First-principles data

Compound & Symmetry & System & Functional & Remark & Result \\
\hline
zinc-blende ZnSe & F-43m & Re on Zn's site & r²SCAN & this charge state isn't settled & QTAIM charge of the Re atom with the defect in the 0 charge state 0.73 e \\
ordered Hf$_{0.5}$Zr$_{0.5}$O$_2$ & P$\bar{1}$ & Re-on-Zr substitution (ReZr), alloy with ordered site occupancies & r²SCAN & - & QTAIM charge of the Re atom with the defect in the -3 charge state 1.09 e; QTAIM charge of the Re atom with the defect in the -4 charge state 0.69 e; QTAIM charge of the Re atom with the defect in the -5 charge state 0.40 e \\
polar orthorhombic ZrO$_2$ & - & Re-on-Zr substitution (ReZr) & r²SCAN & - & QTAIM charge of the Re atom with the defect in the -5 charge state 0.54 e \\